{"formula": "LaY2H6F3", "sg": "R-3m", "xc": "PBEsol", "remark": "doubtful", "effective mass of electrons [m0]": 0.33}
{"formula": "monoclinic PtSn2SSe5", "sg": "Cm, monoclinic", "case": "sheet, number of layers: 1", "xc": "LDA", "remark": "doubtful", "effective mass of electrons [m0]": 0.64}
{"formula": "cubic TiZrSrBaO6", "sg": "F-43m, cubic", "xc": "PBEsol", "effective mass of electrons [m0]": 0.58}
{"formula": "rhombohedral Zn3MgSi4N8", "sg": "R-3m, rhombohedral", "xc": "PBE", "effective mass of electrons [m0]": 0.40}
{"formula": "Cs2PdHgI6", "sg": "I4/mmm", "xc": "PW91", "effective mass of electrons [m0]": 0.33}
{"formula": "monoclinic SnSSe", "sg": "C2/m, monoclinic", "xc": "PBE+D3(BJ)", "remark": "doubtful", "effective mass of electrons [m0]": 0.32}
{"formula": "trigonal Cd2MgCl6", "sg": "P-31m, trigonal", "case": "sheet, number of layers: 1", "xc": "PBE+D3(BJ)", "effective mass of electrons [m0]": 0.49}
{"formula": "ZrO2", "sg": "P42/nmc", "xc": "PBEsol", "effective mass of electrons [m0]": 0.76}
{"formula": "tetragonal ScTaO4 (scandium orthotantalate)", "sg": "I-4m2, tetragonal", "xc": "PBEsol", "remark": "doubtful", "effective mass of electrons [m0]": 0.47}
{"formula": "hexagonal BN (boron nitride)", "sg": "P-6m2, hexagonal", "case": "sheet, 2 layers thick", "xc": "LDA", "effective mass of electrons [m0]": 0.50}